Calculations on MgBeMn<sub>2</sub>Al<sub>4</sub>Mo<sub>3</sub>O<sub>16</sub> (P3m1, No. 156) (temperature: 300) with Boltzmann equation in r²SCAN yield a mean width of the phonons, as a share of their frequency, at 300 K by the Boltzmann equation in r2SCAN of 1.00 % and a share of the lattice thermal conductivity that is tunnelling between modes at 300 K by the Boltzmann equation in r2SCAN of 3.89 %.

Calculations on ScMo(BO<sub>3</sub>)<sub>2</sub> (R-3, No. 148) (temperature: 300) with Boltzmann equation in r²SCAN yield a mean width of the phonons, as a share of their frequency, at 300 K by the Boltzmann equation in r2SCAN of 0.76 % and a share of the lattice thermal conductivity that is tunnelling between modes at 300 K by the Boltzmann equation in r2SCAN of 1.44 %.

With Boltzmann equation in r²SCAN, we obtain for Ca<sub>3</sub>Si<sub>2</sub>C<sub>2</sub> (Cmcm, No. 63) (temperature: 300) a mean width of the phonons, as a share of their frequency, at 300 K by the Boltzmann equation in r2SCAN of 15.69 %.

With Boltzmann equation in r²SCAN, we obtain for YV(BO<sub>3</sub>)<sub>2</sub> (R-3, No. 148) (temperature: 300) a mean width of the phonons, as a share of their frequency, at 300 K by the Boltzmann equation in r2SCAN of 1.54 % and a share of the lattice thermal conductivity that is tunnelling between modes at 300 K by the Boltzmann equation in r2SCAN of 3.84 %.

Calculations on Mg<sub>2</sub>VO<sub>3</sub> (P-3m1, No. 164) (temperature: 300) with Boltzmann equation in r²SCAN yield a mean width of the phonons, as a share of their frequency, at 300 K by the Boltzmann equation in r2SCAN of 0.64 % and a share of the lattice thermal conductivity that is tunnelling between modes at 300 K by the Boltzmann equation in r2SCAN of 0.95 %.

With Boltzmann equation in r²SCAN, we obtain for Mg<sub>5</sub>Al<sub>6</sub>O<sub>14</sub> (P-1, No. 2) (temperature: 300) a mean width of the phonons, as a share of their frequency, at 300 K by the Boltzmann equation in r2SCAN of 0.99 % and a share of the lattice thermal conductivity that is tunnelling between modes at 300 K by the Boltzmann equation in r2SCAN of 7.59 %.

Calculations on Mg2Mn3O8 (C2/m) (temperature: 300) with Boltzmann equation in r²SCAN yield a mean width of the phonons, as a share of their frequency, at 300 K by the Boltzmann equation in r2SCAN of 1.10 % and a share of the lattice thermal conductivity that is tunnelling between modes at 300 K by the Boltzmann equation in r2SCAN of 2.00 %.

Calculations on RbLiHgTe2 (Pnma) (temperature: 300) with Boltzmann equation in r²SCAN+rVV10 yield a mean width of the phonons, as a share of their frequency, at 300 K by the Boltzmann equation in r2SCAN of 5.94 %.

With Boltzmann equation in r²SCAN, we obtain for VO (Pmmn, No. 59) (temperature: 300, grain: 20) a mean width of the phonons, as a share of their frequency, at 300 K by the Boltzmann equation in r2SCAN of 0.68 % and a share of the lattice thermal conductivity that is tunnelling between modes at 300 K by the Boltzmann equation in r2SCAN of 0.32 %.

With Boltzmann equation in r²SCAN, we obtain for Cu3NiPd2O6 (Pmna) (temperature: 300) a mean width of the phonons, as a share of their frequency, at 300 K by the Boltzmann equation in r2SCAN of 0.53 % and a share of the lattice thermal conductivity that is tunnelling between modes at 300 K by the Boltzmann equation in r2SCAN of 1.07 %.

Calculations on LaP (P6<sub>3</sub>/mmc, No. 194) (temperature: 300) with Boltzmann equation in r²SCAN yield a mean width of the phonons, as a share of their frequency, at 300 K by the Boltzmann equation in r2SCAN of 1.70 % and a share of the lattice thermal conductivity that is tunnelling between modes at 300 K by the Boltzmann equation in r2SCAN of 5.00 %.

With Boltzmann equation in r²SCAN+rVV10, we obtain for BaAg<sub>2</sub>Se<sub>2</sub> (Pnma, No. 62) (temperature: 300) a mean width of the phonons, as a share of their frequency, at 300 K by the Boltzmann equation in r2SCAN of 10.41 %.

Calculations on ZnFeS<sub>2</sub> (P-4m2, No. 115) (temperature: 300) with Boltzmann equation in r²SCAN yield a mean width of the phonons, as a share of their frequency, at 300 K by the Boltzmann equation in r2SCAN of 1.67 % and a share of the lattice thermal conductivity that is tunnelling between modes at 300 K by the Boltzmann equation in r2SCAN of 0.48 %.

With Boltzmann equation in r²SCAN, we obtain for KGeH<sub>3</sub> (Pnma, No. 62) (temperature: 300) a mean width of the phonons, as a share of their frequency, at 300 K by the Boltzmann equation in r2SCAN of 11.53 %.

Calculations on 2H-MoS<sub>2</sub> (temperature: 300) with Boltzmann equation in r²SCAN+rVV10 yield a mean width of the phonons, as a share of their frequency, at 300 K by the Boltzmann equation in r2SCAN of 0.20 % and a share of the lattice thermal conductivity that is tunnelling between modes at 300 K by the Boltzmann equation in r2SCAN of 0.00 %.

With Boltzmann equation in r²SCAN, we obtain for spinel MnIn<sub>2</sub>O<sub>4</sub> (temperature: 300) a mean width of the phonons, as a share of their frequency, at 300 K by the Boltzmann equation in r2SCAN of 1.48 % and a share of the lattice thermal conductivity that is tunnelling between modes at 300 K by the Boltzmann equation in r2SCAN of 2.04 %.

Calculations on VO(SO<sub>4</sub>) (P2<sub>1</sub>/c, No. 14) (temperature: 300) with Boltzmann equation in r²SCAN yield a mean width of the phonons, as a share of their frequency, at 300 K by the Boltzmann equation in r2SCAN of 1.27 % and a share of the lattice thermal conductivity that is tunnelling between modes at 300 K by the Boltzmann equation in r2SCAN of 5.90 %.

Calculations on cubic Mg<sub>3</sub>P<sub>2</sub> (temperature: 300) with Boltzmann equation in r²SCAN yield a mean width of the phonons, as a share of their frequency, at 300 K by the Boltzmann equation in r2SCAN of 1.05 %.

With Boltzmann equation in r²SCAN+rVV10, we obtain for TlAlTe<sub>2</sub> (I4/mcm, No. 140) (temperature: 300) a mean width of the phonons, as a share of their frequency, at 300 K by the Boltzmann equation in r2SCAN of 9.62 %.

With Boltzmann equation in r²SCAN+rVV10, we obtain for Ag<sub>2</sub>CdGeTe<sub>4</sub> (I-42m, No. 121) (temperature: 300) a mean width of the phonons, as a share of their frequency, at 300 K by the Boltzmann equation in r2SCAN of 5.23 % and a share of the lattice thermal conductivity that is tunnelling between modes at 300 K by the Boltzmann equation in r2SCAN of 12.57 %.

Calculations on Rb<sub>2</sub>As<sub>3</sub> (Fddd, No. 70) (temperature: 300) with Boltzmann equation in r²SCAN yield a mean width of the phonons, as a share of their frequency, at 300 K by the Boltzmann equation in r2SCAN of 31.10 %.

With Boltzmann equation in r²SCAN, we obtain for Be<sub>7</sub>SiN<sub>6</sub> (R-3m, No. 166) (temperature: 300) a mean width of the phonons, as a share of their frequency, at 300 K by the Boltzmann equation in r2SCAN of 9.32 %.

Calculations on MgBeMn<sub>2</sub>Ga<sub>3</sub>AlMo<sub>3</sub>O<sub>16</sub> (P3m1, No. 156) (temperature: 300) with Boltzmann equation in r²SCAN yield a mean width of the phonons, as a share of their frequency, at 300 K by the Boltzmann equation in r2SCAN of 1.37 % and a share of the lattice thermal conductivity that is tunnelling between modes at 300 K by the Boltzmann equation in r2SCAN of 4.26 %.

Calculations on Mg<sub>3</sub>VS<sub>4</sub> (I4/mmm, No. 139) (temperature: 300, grain: 20) with Boltzmann equation in r²SCAN+rVV10 yield a mean width of the phonons, as a share of their frequency, at 300 K by the Boltzmann equation in r2SCAN of 1.00 % and a share of the lattice thermal conductivity that is tunnelling between modes at 300 K by the Boltzmann equation in r2SCAN of 2.29 %.